Computed values

crystal & symmetry & case & functional & remark & result \\
\hline
Ra2RuH6 & P-3m1, #164 & - & r2SCAN+rVV10 & - & volume 14.2 A^3/atom \\
KHf2N3 (0001) & P-3m1, #164 & - & r2SCAN+rVV10 & - & work function Φ 1.83 eV \\
GaP with 20% GaAs, doped with 10^19.3 cm⁻³ Zn, grown at 1000 °C with anion share 0.48 & - & - & HSE (33% exact exchange) defect energies in mass action & in holes, at the solubility limit & log10 doping limit (cm⁻³) 19.61 \\
Cs2NbVO6 (001) & P21/m, #11 & - & r2SCAN+rVV10 & - & VBM depth below vacuum 6.15 eV \\
TlGeSbTe3 & P3m1, #156 & - & r2SCAN+rVV10 & - & calculated density 6.98 g/cm^3; energy above the lowest-energy combination of other phases 19 meV atom⁻¹; cohesive energy per atom 2.95 eV atom⁻¹ \\
Na8(O2)(PO4)2 & P-1, #2 & - & DFT-r2SCAN & - & hole self-trapping energy 1.83 eV; energy of the self-trapped hole level above the valence band maximum 3.73 eV \\
Hf3Al & Pm-3m, #221 & - & DFT-PBE & - & E_f -0.23 eV atom⁻¹ \\
SrPd (110) & Pm-3m, #221 & - & DFT-PBE & - & surface energy 0.56 J m⁻² \\
CaNi2Si2 (103) & I4/mmm, #139 & NM calculation & DFT-r2SCAN & - & work function Φ 3.99 eV \\
Cs4S5 & Cm, #8 & - & r2SCAN+rVV10 & - & volume 35.5 A^3/atom \\
GaAs, doped with 10^20.64 cm⁻³ Zn, grown at 1000 °C with anion share 0.7 & - & - & HSE (33% exact exchange) defect energies in mass action & - & log10 of the hole concentration in cm⁻³ 20.50; log10 of the compensating charge concentration in cm⁻³ 19.73; log10 of the solid solubility limit in atoms/cm³ 20.35; supersaturation (μ − μ_sat) 0.123 eV \\
scheelite-type CaZnF4 & - & - & DFT-r2SCAN & - & E_f -3.41 eV atom⁻¹ \\